DFT results

When the yttrium–vacancy complex (Y_Zr–V_O) in monoclinic ZrO2 (P2_1/c, monoclinic) (charge 0, spin 1/2, on the O site with 3 Zr at a mean 2.09 Å, about C1 symmetry, nucleus: Zr with 7 O at 2.06 to 2.27 Å, 3.4 Å from the atom with the most spin) is calculated with HSE06 (remark: hardly checked against measurements for such a metal; much of the isotropic part may be the PAW potential's error; the isotropic part is numerically unsure by about 3 MHz; the orbital term is left out, and may be large; the isotropic part lacks core polarization), the ⁹¹Zr hyperfine interaction tensor eigenvalue closest to zero is -7.53 MHz, the intermediate-magnitude principal value of the ⁹¹Zr hyperfine tensor is -8.26 MHz and the largest-magnitude principal value of the ⁹¹Zr hyperfine tensor is -9.18 MHz.